Computed values

1. Al3Zr [I4/mmm], interstitial C next to a vacancy of Zr, D023 structure: PBEsol (remark: not checked against measurements) formation energy above that of the most favorable C site, at the Al-rich extreme where the formation energy of a native defect falls to zero 0.11 eV, formation energy above that of the most favorable C site, at the Zr-rich extreme where the formation energy of a native defect falls to zero 2.71 eV, formation energy relative to the most stable C site, at the midpoint of the chemical potential range 1.41 eV